First-principles data

* (101) surface of α-cristobalite SiO2 with 4.9 Q³ silanols/nm², loss peak (mostly the symmetric C-H stretch of CH3 bonded to O) in the infrared difference spectrum (after less before, reacting groups only, field normal to the surface, 20 cm-1 line width) of the step O-Hf(OMe)3* + H2O → O-Hf(OH)(OMe)2* + MeOH (earlier: Hf(OMe)4 monomer binds at O-H and loses OMe as MeOH), 1.6 nm² cell: r2SCAN+rVV10 (remark: such values missed their lab check in r2SCAN+rVV10; the product may have lower forms) harmonic wavenumber 2993 cm^-1